DFT results

TaCoRhAl in F-43m
functional: r²SCAN
maximum local magnetic moment: 1.63 μB
saturation magnetization: 0.41 T
Fermi-level spin polarization magnitude: 100 %
energetic preference for ferromagnetism over the lowest-lying alternative ordering: 16 meV per magnetic atom